With DFT-r2SCAN, we obtain for Al3P2As in Imm2 (-0.8% biaxial strain in the (001) plane) a maximum first-shell Al–neighbour separation r_max of 2.445 angstrom and an out-of-plane strain ε⊥ for the (001) orientation of 0.769 %. Calculations on Ag4Al intermetallic in Immm, no. 71 (under 5 GPa pressure) with DFT-r2SCAN yield a maximum first-shell Al–neighbour separation r_max of 2.878 angstrom and a relative volume variation of -4.079 %. Calculations on Ga3AlPAs3 in Pmm2 (+0.5% biaxial strain in the (001) plane) with DFT-r2SCAN yield a maximum first-shell Al–neighbour separation r_max of 2.454 angstrom and an out-of-plane strain ε⊥ for the (001) orientation of -0.444 %. With DFT-r2SCAN, we obtain for In2AlGaP3As in Cm, no. 8 (biaxial ε∥ = -0.5%, (010) plane) a maximum first-shell Al–neighbour separation r_max of 2.447 angstrom and an out-of-plane strain ε⊥ for the (010) orientation of 0.322 %.